Calculated properties

HfZr5In2 in Pbam by r²SCAN -> R at λ = 450 nm 53 %, R at λ = 550 nm 56 %, R at λ = 633 nm 58 %, R at λ = 650 nm 57 %
Ir2CrAl in P4/mmm by r²SCAN -> ρλ along the worst axis 18.5 ×10⁻¹⁶ Ω m²
CrMn2Co in P4/mmm by r²SCAN -> ΔHf -0.16 eV atom⁻¹
YbBi2O4Cl in P4/mmm by r2SCAN shifted to the HSE06 gap -> ordinary index no at 589 nm (E ⊥ c) 2.23, c-axis refractive index at 589 nm 2.15
Ti6Nb3Au in P21/m by r²SCAN -> DOS(EF) (with SOC) 1.07 per eV per atom
Pt6InAs in P4/mmm by r²SCAN (remark: metallic, and in good metals electrons carry most of the heat) -> K/μ 5.84, longitudinal wave velocity 3.88 km s⁻¹, shear-wave speed cs 1.45 km s⁻¹, vm 1.64 km s⁻¹, Debye characteristic temperature 195 K, theoretical minimum κL 0.60 W m⁻¹ K⁻¹
Rb5AuO2 in Cmcm by r2SCAN+rVV10 -> Rb 4p PDOS per atom integrated over occupied states 6.0, mean energy of the filled rubidium 4p states measured from the valence band edge -11.21 eV, Au 5d PDOS per atom integrated over occupied states 10, mean energy of the filled gold 5d states measured from the valence band edge -3.42 eV, O 2p PDOS per atom integrated over occupied states 5.4, mean energy of the filled oxygen 2p states measured from the valence band edge -0.35 eV
RbNa2VS4 in I-42m by r2SCAN+rVV10 -> average Bader volume of Rb 27.9 Å3, average Bader volume of Na 10.6 Å3, average Bader volume of V 9.7 Å3, average Bader volume of S 37.6 Å3
C9H11ClN4 in P-1 by r2SCAN+rVV10 -> average Bader volume of C 8.3 Å3, average Bader volume of H 6.7 Å3, average Bader volume of N 16.0 Å3, average Bader volume of Cl 30.0 Å3
Ba6IrIn2 in P21/c by r²SCAN -> elastic constant C11 22.5 GPa, elastic constant C12 12.1 GPa, elastic constant C13 12.0 GPa, elastic constant C22 18.1 GPa, elastic constant C23 11.3 GPa, elastic constant C33 25.8 GPa
KLi2OsBr8 in P-1 by r2SCAN+rVV10 shifted to the HSE06 gap -> refractive index at 589 nm in a direction 34° from the a axis 1.20, 589 nm refractive index for polarization 52° off the c-axis 1.68, index of refraction at 589 nm along a principal axis tilted 22° from b 2.07
Mg5Rh6P in Immm by r²SCAN -> real part of the dielectric function at 633 nm -5.0, optical dielectric constant (imaginary part, 633 nm) 17
ScAl7N8 in Cm by r²SCAN -> K/μ 1.82, longitudinal wave velocity 10.2 km s⁻¹, shear-wave speed cs 5.74 km s⁻¹, vm 6.39 km s⁻¹, Debye characteristic temperature 859 K, theoretical minimum κL 2.5 W m⁻¹ K⁻¹
ikaite (CaCO3·6H2O) by r2SCAN with spin–orbit coupling -> spin-orbit-induced spin splitting in the valence band 0.00 meV, coefficient α of the SOC-induced valence-band spin splitting 0.00 eV Å, magnitude of the conduction-band spin splitting 0.00 meV, k-linear conduction-band spin-splitting coefficient 0.00 eV Å
LaIrPdP2 in P4/nmm by r²SCAN -> elastic constant C11 249 GPa, elastic constant C12 107 GPa, elastic constant C13 112 GPa, elastic constant C33 250 GPa, elastic constant C44 77.7 GPa, elastic constant C66 62.4 GPa
LiNbIrIn in F-43m by r2SCAN shifted to the HSE06 gap -> refractive index extrapolated to infinite wavelength 4.55, ion-clamped dielectric constant 20.7, n(589 nm) 6.81, direct absorption onset at α = 1 μm⁻¹ 1.61 eV, theoretical energy difference ΔE (absorption onset minus band gap) 0.51 eV, direct absorption onset at α = 10 μm⁻¹ 1.83 eV